* Ni(CO) adsorbed on Si-terminated NiSi2(111): rev-vdW-DF2 shortest adsorbate-to-substrate Ni–Si bond distance 2.33 Å, shortest bond from adsorbate Ni to surface Ni 2.65 Å, Ni–C bond length in the adsorbate 1.78 Å, C–O bond length in the adsorbate 1.15 Å
* Ni(CH2CHCH2) on (010)-oriented NiSi with a mixed Ni/Si terminating layer (crystal axes chosen so that b < a < c): rev-vdW-DF2 shortest adsorbate-to-substrate Ni–Si bond distance 2.19 Å, shortest bond from adsorbate Ni to surface Ni 2.44 Å, shortest adsorbate-to-substrate C–Si bond distance 1.93 Å, maximum Ni-C bond length within the adsorbate 2.16 Å, maximum C-H bond length within the adsorbate 1.10 Å, longest C-C bond length in the adsorbate 1.50 Å